Compound & Space group & System & Functional & D(E) averaged from about 0.2 eV below to about 0.2 eV above E$_{F}$ [states/eV per atom] \\
\hline
1T-TiSe2 & P-3m1 & sheet, 1 layer & optB86b-vdW & 0.308 \\